Simulation summary

A surface O atom (bonded to 3 In, and to B of the adsorbate; 0.2 Å above the adsorbate-free surface's top heavy atom) beside reacted BCl3 (split into BCl2 (on O) and Cl (on In)) on clean bixbyite In2O3(111) surface (adsorption density 0.56 nm⁻²) was studied in PBEsol ΔSCF on r2SCAN+rVV10 geometries (remark: its lab check passed, but had no case like this; other products may be lower), where its core-level O 1s binding energy (from the vacuum level of the adsorbate-free surface, calibrated to one measured line) equals 536.81 eV and its core-level O 1s binding-energy shift (relative to the substrate's own line) equals 1.70 eV.